HSE predicts that N on O's site near the interface of amorphous HfO2 on amorphous InGaZn4O7 (4.0 Å into the amorphous InGaZn4O7 from interface 2, at a site bonded to 1 Ga + 2 Zn) (remark: one site in one model; the glass itself may hold the carrier; not converged with the cell's size; this method missed its lab check; includes rebonding) has a Franck–Condon (vertical) transition level from charge 0 to -1, above E_v of a-InGaZn₄O₇ of 3.29 eV, an E_rel (q: 0 → -1, after the vertical transition) of 1.19 eV, a Franck–Condon (vertical) transition level from charge -1 to 0, above E_v of a-InGaZn₄O₇ of 0.77 eV, an E_rel (q: -1 → 0, after the vertical transition) of 1.33 eV and a configuration-coordinate difference ΔQ between the 0 and -1 charge states of 10.1 amu^½ Å.